First-principles data

formula  space group  theory  bulk modulus B [GPa]
Sn<sub>4</sub>Sc<sub>2</sub>Y  Immm  PBEsol  65